Task: estimate the B2GP-PLYP-D3(BJ)//ωB97X-D3(BJ) result for gaseous SiMe2F (name: fluorodimethylsilicon) (remark: not checked against measurements).
Answer: vertical ionization energy 7.93 eV, adiabatic ionization energy 6.72 eV, vertical electron affinity 0.45 eV and anion vertical detachment energy 1.63 eV

Q: What does B2GP-PLYP-D3(BJ)//ωB97X-D3(BJ) give for gaseous Mo(CO)3(NH3) (name: amminetricarbonylmolybdenum) (remark: not checked against measurements)?
A: The vertical ionization energy is 7.67 eV, the adiabatic ionization energy is 7.43 eV, the vertical electron affinity is 0.69 eV, the adiabatic electron affinity is 0.84 eV and the anion vertical detachment energy is 0.87 eV.

Task: estimate the PBE0-D3(BJ)//ωB97X-D3(BJ) result for gaseous SnMe3(OMe) (name: methoxotrimethyltin) (remark: not checked against measurements).
Answer: vertical ionization energy 8.84 eV and adiabatic ionization energy 8.38 eV

Task: estimate the B2GP-PLYP-D3(BJ)//ωB97X-D3(BJ) result for gaseous W(SiMe3)F5 (name: pentafluoro(trimethylsilyl)tungsten) (remark: not checked against measurements).
Answer: vertical ionization energy 9.72 eV, adiabatic ionization energy (the cation is rearranged) 6.84 eV, vertical electron affinity 1.93 eV, adiabatic electron affinity 2.61 eV and anion vertical detachment energy 3.30 eV